Computed values

HSE06 gives F adatom on freestanding monolayer 1T-PtS₂ (remark: such sites, shapes and spins missed their lab check) a height of the F atom above the outermost atomic plane (q = 0) of 1.44 Å, an atomic charge of F by Bader partitioning, total charge 0 of -0.66 e, a M_tot (spin only, q = -1) of 0.0 Bohr magnetons, a shortest F–S bond length, charge state -1 of 1.82 Å, a height of the F atom above the outermost atomic plane (q = -1) of 1.35 Å and an atomic charge of F by Bader partitioning, total charge -1 of -0.65 e.